DFT results

a substrate-free HfO2 film 7 cation layers thick, cut parallel to the (210) plane of the antipolar Pbca crystal (indices defined for lattice constants 10.0, 5.2, 5.0 Å, nothing adsorbed) was studied in r2SCAN on r2SCAN+rVV10 geometries (remark: not checked against measurements), where its E_surf (mean of both faces) equals 1.90 J m-2, its energy with respect to the bulk monoclinic (P21/c) phase equals 659.4 meV per cation, its E(parent bulk) − E(monoclinic P21/c bulk) equals 44.1 meV per cation and its magnitude of the vacuum potential step across the slab equals 0.12 eV. a free-standing (110) film of 5 cation layers cut from tetragonal (P42/nmc) ZrO2 (indexed on a 3.6 × 3.6 × 5.2 Å cell, bare, held to its symmetry) was studied in LDA on r2SCAN+rVV10 geometries (remark: not checked against measurements; keeps its phase only while its symmetry is held), where its E_surf (mean of both faces) equals 2.22 J m-2, its energy with respect to the bulk monoclinic (P21/c) phase equals 789.1 meV per cation and its magnitude of the vacuum potential step across the slab equals 0.00 eV.